Ge2Te3 in R-3 (temperature: 600, bands: hse06, carriers: electrons, doping: 19) was studied in phonons at Γ and the response to a field (r2SCAN+rVV10), where its εs (AMSET input) equals 12.2 and its effective polar-mode energy Epo equals 22 meV.
InSnGeAs in Pmn21 was studied in r2SCAN+rVV10, where its modulus of elasticity in shear equals 32 GPa and its Young's modulus equals 81 GPa.
Within r2SCAN+rVV10, Tl2PbBi2 in I4mm is found to have a volume per atom of 30.7 Å3/atom.
Within AMSET without the carriers' screening of phonons (r2SCAN's bands fitted to HSE06's, with spin-orbit coupling), BaMg2Bi2 in P-3m1 (temperature: 900, bands: hse06, carriers: holes, doping: 19) is found to have a hole mobility at 900 K (AMSET) of 36 cm2/V·s, a second-best-axis μp at 900 K computed with AMSET of 39 cm2/V·s, a relative contribution of polar optical phonons to hole scattering in the pure crystal at 900 K of 94 %, a Fröhlich scattering rate for holes in the pristine material at 900 K of 134.8 per ps, a hole mobility at p = 10¹⁹ cm⁻³ and 900 K (AMSET) of 33 cm2/V·s and an AMSET electrical conductivity at 900 K for a hole concentration of 10¹⁹ cm⁻³ of 56 S/cm.
Mg3Sb2 in Ia-3 was studied in r2SCAN, where its magnetization M equals 0.00 μ_B/atom.
LuB3C in P4/mbm was studied in r2SCAN, where its volume per atom equals 9.2 Å3/atom.
BiCoTe in P213 was studied in HSE06, where its calculated minimum direct band gap equals 0.61 eV.
Y4Rh3PtBiTe3 in R3m (temperature: 300) was studied in Boltzmann equation in PET-MAD, on a structure that the potential relaxed and DFT didn't, where its isotropic average of the lattice thermal conductivity κl at 300 K from MLP-based BTE calculations equals 1.69 W/(m K), its maximum directional lattice thermal conductivity κ_lat at T = 300 K (BTE with MLIP force constants) equals 1.91 W/(m K), its min. principal κL (300 K, BTE, MLIP) equals 1.59 W/(m K), its lattice thermal conductivity anisotropy ratio κ_max/κ_min at 300 K (BTE, machine-learned potential) equals 1.21, its orientation-averaged phonon thermal conductivity at 300 K excluding phonon-isotope scattering (BTE with MLIP force constants) equals 1.70 W/(m K) and its avg. phonon linewidth/frequency (300 K, BTE, ML potential) equals 1.68 %.